According to r2SCAN+rVV10, HgSnSe [Cmcm] (remark: metallic, and in good metals electrons carry most of the heat) has a B/G of 2.27, a longitudinal wave speed c_L of 2.30 km s⁻¹, a transverse sound velocity of 1.21 km s⁻¹, a mean sound speed of 1.36 km s⁻¹, a Debye temperature of 134 K and a lower limit of lattice thermal conductivity of 0.29 W/(m K).

According to r2SCAN, ZnCuNiMg [F-43m] (remark: metallic, and in good metals electrons carry most of the heat) has a B/G of 2.94, a longitudinal wave speed c_L of 4.98 km s⁻¹, a transverse sound velocity of 2.41 km s⁻¹, a mean sound speed of 2.71 km s⁻¹, a Debye temperature of 343 K and a lower limit of lattice thermal conductivity of 0.99 W/(m K).

At the r2SCAN+rVV10 level, ErHCl [R-3m] (remark: metallic, and in good metals electrons carry most of the heat) shows a B/G of 1.90, a longitudinal wave speed c_L of 3.21 km s⁻¹, a transverse sound velocity of 1.78 km s⁻¹, a mean sound speed of 1.99 km s⁻¹, a Debye temperature of 228 K and a lower limit of lattice thermal conductivity of 0.56 W/(m K).

According to r2SCAN, ordered Mg₂.₅Zn₀.₅Cu₂ [P4/mmm] (remark: metallic, and in good metals electrons carry most of the heat) has a B/G of 1.82, a longitudinal wave speed c_L of 5.17 km s⁻¹, a transverse sound velocity of 2.91 km s⁻¹, a mean sound speed of 3.24 km s⁻¹, a Debye temperature of 386 K and a lower limit of lattice thermal conductivity of 0.98 W/(m K).